First-principles data

| formula | symmetry | system | method | remark | result |
|---|---|---|---|---|---|
| (benzene)(1,3-cyclohexadiene)ruthenium adsorbed on Si0.5Ge0.5(100)-(2×1), with one H on each dimer atom | - | coverage 0.82 per nm², reacted: RuC12H15 (with H from the surface, on Si), 3 Ru-C bonds opened | r2SCAN+rVV10 | not checked against measurements; one random arrangement of the alloy; other products may be lower | reactive adsorption energy from the gas (negative if exothermic) -0.62 eV |
| single gas-phase pair of neutral Mn atoms | - | lowest electronic state found, classical scattering by the repulsive part of the potential, Mn striking Mn at rest, by laboratory energy | scalar-relativistic r2SCAN | not checked against measurements | nuclear stopping cross section (at 200 eV) 281 eV Å²; nuclear stopping cross section (at 600 eV) 535 eV Å²; nuclear stopping cross section (at 2000 eV) 994 eV Å²; nuclear stopping cross section (at 6000 eV) 1560 eV Å² |
| hydroxylated α-Al2O3(0001), with 15.3 bridging OH per nm² | - | O atom (in C6H15O3Si; bonded to C and Si; accepting an H bond from O; one of 3 alike) of the adsorbed product of the step O-H* + Si(OEt)4 → O-Si(OEt)3* + EtOH, coverage 0.73 per nm² | r2SCAN+rVV10 | the product may have lower forms | bond length O-C 1.44 Å; bond length O-Si 1.65 Å; hydrogen-bond length from H to its acceptor (accepted from O) 1.78 Å; height above the adsorbate-free surface's top heavy atom 2.4 Å |
| MgRh₆P₄ | P6̄m2, No. 187 | r2SCAN-optimized geometry | LAK | - | mean Fermi velocity 3.29 ×10⁵ m/s |